{"compound": "Ti2Se(010) with a Hf2S(10-10) overlayer", "method": "r2SCAN+rVV10", "ideal work of separation (W_sep) [J m⁻²]": 3.01, "shortest distance across the interface [Å]": 2.47, "contact potential across the interface [eV]": 0.48}
{"compound": "P-4m2 CdZnTe2(100) [zincblende (110)] on Fm-3m LaP(100)", "method": "r2SCAN+rVV10 with HSE06 band edges", "valence-band edge of the film above that of the substrate [eV]": 0.00, "conduction-band edge of the film above that of the substrate [eV]": 1.45}
{"compound": "VAu2 on SiGe(110)", "method": "DFT-r2SCAN", "interfacial energy [J m⁻²]": 0.65}
{"compound": "RuAl(110)/ML PdSe2 junction", "method": "r2SCAN+rVV10", "remark": "the sheet didn't stay whole", "work of separation without relaxation [J m⁻²]": 4.389, "equilibrium interlayer distance deq [Å]": 2.11, "contact work function [eV]": 4.836, "change in vacuum level upon adsorption of the 2D material [eV]": 0.322}
{"compound": "Os3W on amorphous Al2O3", "method": "r2SCAN with HSE06 band edges", "remark": "a learned potential made the glass; doubtful", "hole injection barrier [eV]": 3.919}
{"compound": "Y3Al5O12(110) on top of SrHfO3(001)", "method": "r2SCAN+rVV10 with HSE06 band edges", "valence-band edge of the film above that of the substrate [eV]": -0.82, "conduction-band edge of the film above that of the substrate [eV]": -0.32}
{"compound": "interface of Al0.5Ga0.5Sb with In0.125Al0.125Ga0.75Sb, coherently strained to (001)-oriented InAs", "method": "HSE06+SOC", "conduction-band edge of the second layer above that of the first layer [eV]": -0.319, "valence-band edge of the first layer above that of the second layer [eV]": -0.211, "computed energy gap of the first layer [eV]": 1.177, "computed energy gap of the second layer [eV]": 0.647}
{"compound": "interface of β-Al0.5Ga1.5O3 with β-AlGaO3, coherently strained to (001)-oriented β-Al0.5Ga1.5O3", "method": "a dielectric-dependent hybrid+SOC", "remark": "this method failed a lab check: barrier for holes", "valence-band edge of the first layer above that of the second layer [eV]": 0.131}
{"compound": "film of PdGe on ZnO(0001)", "method": "DFT-r2SCAN", "interfacial energy [J m⁻²]": 1.17}
{"compound": "Pnma Ni2Si(101) on P21/c As2S3(010)", "method": "r2SCAN+rVV10", "shortest distance across the interface [Å]": 2.18, "interface dipole Δ [eV]": -0.16}
{"compound": "film of NiSb2 on 6H-SiC(0001)", "method": "r2SCAN with HSE06 band edges", "remark": "this method failed its lab check", "electron injection barrier [eV]": 1.08, "hole injection barrier [eV]": 1.83}
{"compound": "film of PtSi on AlAs(110)", "method": "DFT-r2SCAN", "interfacial energy [J m⁻²]": 0.75}
{"compound": "Ca0.5Pb0.5SnO3/La0.5Bi0.5InO3 on La0.5Bi0.5InO3(001)", "method": "a dielectric-dependent hybrid+SOC", "valence-band edge of the first layer above that of the second layer [eV]": -0.044, "computed energy gap of the first layer [eV]": 3.148, "computed energy gap of the second layer [eV]": 3.988}
{"compound": "FeCo(110) with an Ag(110) overlayer", "method": "r2SCAN+rVV10", "ideal work of separation (W_sep) [J m⁻²]": 2.86, "shortest distance across the interface [Å]": 2.65, "contact potential across the interface [eV]": -0.77}
{"compound": "Bi(01-12) on top of SrSiO3(10-1)", "method": "r2SCAN+rVV10 with HSE06 band edges", "remark": "this method failed a lab check: a barrier's change between two metals on one substrate", "electron injection barrier [eV]": 2.10, "hole injection barrier [eV]": 4.36}
{"compound": "Gd2BiO2(001) on top of Gd3GaO6(110)", "method": "r2SCAN+rVV10 with HSE06 band edges", "remark": "this method failed a lab check: a barrier's change between two metals on one substrate; 4f levels left out", "electron injection barrier [eV]": 0.42, "hole injection barrier [eV]": 4.91}